r2SCAN predicts that antimony on the nickel site (Sb_Ni) in cubic AlNi in Pm-3m, No. 221 has a net Bader charge of antimony of -1.49 e, a magnetic moment on the Sb atom of 0 μ_B, a relaxation volume ΔV_rel of 15.9 Å3, a minimum Sb-Al distance of 2.68 Å and a minimum Sb-Ni distance of 2.84 Å.